AuCuGa2Te2Se2 (C2, #5) by PET-MAD-S 1.6+D3(BJ) (machine-learned potential) → bulk elastic modulus 60 GPa
NiCuZnAl (F-43m, #216) by DFT (r2SCAN) → volume 12.1 A^3/atom
ordered Mg0.5Zn0.5BeSe2 (P-42m, #111) by EV93 → hole conductivity effective mass (directional harmonic mean) 0.444 m0
SrCaPt2Cd (Imm2, #44) by DFT-PBEsol → elastic-constant Debye temperature TD 213.7 K
Sc2C (P-3m1, #164), (0001)-plane biaxial strain: -1% by MS-PBEl → volume 18.2 A^3/atom
C3BrN (P2_1/m, #11), at 2 gigapascals by r2SCAN+D3(BJ) → volume 16.2 A^3/atom
chalcopyrite CuBSe2 by TASK → calculated energy gap 2.13 eV
Zn3Cd3Se2Te4 (P3m1) by DFT-PBEsol → volume 29.0 A^3/atom
Ti2WPt (Fm-3m, #225), constrained to the Ti2WCu lattice by DFT (LDA) → average DOS within approximately ±0.2 eV of the Fermi level 0.339 states/eV per atom
LiGaSeS (I212121), -1.5% biaxial strain in the (001) plane by CHGNet 0.3.0 (machine-learned potential) → volume 22.2 A^3/atom
RbSe3Br (R3m, #160) by LAK → volume 37.4 A^3/atom
Na2Hf2O5 (C2/m), +1.5% uniaxial strain along [100], other dimensions held by DFT (r2SCAN) → lowest zone-center optical phonon frequency (negative if imaginary) 41.33 1/cm, relative permittivity εr (electronic contribution, averaged over directions) 2.890, static refractive index n(0) averaged over directions 1.700